Calculated properties

formula, symmetry, system, theory, remark, result
Ca2HgNP, P4/mmm, -, r2SCAN, -, electronic DOS in a window of about ±0.2 eV centered on the Fermi energy 0.173 states/eV per atom; arithmetic mean of the Voigt and Reuss shear moduli 43.75 GPa; E_Hill 109.5 GPa; C11 137.9 GPa; C12 29.37 GPa; C13 43.64 GPa
Ti4MgC2P, P-6m2, -, BLYP, -, electronic DOS in a window of about ±0.2 eV centered on the Fermi energy 0.793 states/eV per atom
MgCuAl4, C2/m, in the MgAgAl4 lattice, TASK, -, electronic DOS in a window of about ±0.2 eV centered on the Fermi energy 0.338 states/eV per atom
InAl3N3As, Pm, -, r2SCAN, -, electronic DOS in a window of about ±0.2 eV centered on the Fermi energy 0.050 states/eV per atom
Mg3TiAg4, P4/mmm, in the Mg3ScAg4 lattice, r2SCAN+D3(BJ)-ATM, -, electronic DOS in a window of about ±0.2 eV centered on the Fermi energy 0.581 states/eV per atom
LaY2ZrO, P4/mmm, -, SCAN, -, electronic DOS in a window of about ±0.2 eV centered on the Fermi energy 0.987 states/eV per atom
VSn2Se4Te2, C2/m, -, TPSS, not the ground state, electronic DOS in a window of about ±0.2 eV centered on the Fermi energy 0.641 states/eV per atom; spin polarization P close to the Fermi level 30.24 %; maximum local spin moment 1.549 μ_B
SrZnGa2Sn, Imm2, -, MGGAC, -, electronic DOS in a window of about ±0.2 eV centered on the Fermi energy 0.165 states/eV per atom
WC-type ZrS, P-6m2, +2% biaxial strain in the (10-10) plane, rMS-RPBEl, -, electronic DOS in a window of about ±0.2 eV centered on the Fermi energy 0.076 states/eV per atom; strain energy 11.25 meV per atom; mean in-plane stress σ∥ (positive = tensile) 5.169 GPa
CaPdCu2, R3m, -, PBEsol+SOC, -, electronic DOS in a window of about ±0.2 eV centered on the Fermi energy 0.376 states/eV per atom
BaZn2Sb, P4mm, -, HSE06, -, electronic DOS in a window of about ±0.2 eV centered on the Fermi energy 0.453 states/eV per atom; Fermi-surface average of vF 4.611 10⁵ m/s
AuBe, P213, -, r2SCAN+SOC, "doubtful: the k-mesh, or the interpolation on it, may be too coarse", electronic DOS in a window of about ±0.2 eV centered on the Fermi energy 0.225 states/eV per atom